Simulation summary

Crystal; Symmetry; System; Theory; Remark; Change in formation energy at a hydrostatic volume change of -1.5% (charge -1, Fermi level at the valence band top) [meV]; Change in formation energy at a hydrostatic volume change of +1.5% (charge -1, Fermi level at the valence band top) [meV]; Change in formation energy at -2% biaxial strain in the (001) plane (charge -1, Fermi level at the valence band top) [meV]; Change in formation energy at +2% biaxial strain in the (001) plane (charge -1, Fermi level at the valence band top) [meV]; Change in formation energy at -1% strain under uniaxial stress along [100] (charge -1, Fermi level at the valence band top) [meV]; Change in formation energy at +1% strain under uniaxial stress along [100] (charge -1, Fermi level at the valence band top) [meV]
monoclinic HfO2; P21/c, no. 14; In incorporated on the Hf sublattice complexed with S incorporated on the O sublattice, ground-state configuration in each charge state; HSE06 hybrid DFT; not checked against measurements; 173; -185; 679; -591; 69; -77